Calculated properties

Crystal & Symmetry & Functional & Result \\
\hline
Zn(NH2)F & Pna21 & r2SCAN meta-GGA & electronic permittivity 2.66; lowest optical vibration at Γ 66 cm⁻¹; highest vibration at Γ, with the longitudinal shift 3501 cm⁻¹; mean frequency of the polar vibrations 170 cm⁻¹ \\
RuTiYO6 & P21/m & HSE06, on the structure from r2SCAN & electronic permittivity 5.29 \\
Nb2Ta2AgLi3O12 & Pn-3 & HSE06 hybrid DFT & electronic permittivity 5.10; lowest optical vibration at Γ -94 cm⁻¹; highest vibration at Γ, with the longitudinal shift 920 cm⁻¹ \\
SnTi2Cu3Na6O12 & C2/m & HSE06, on the structure from r2SCAN+U & electronic permittivity 3.86 \\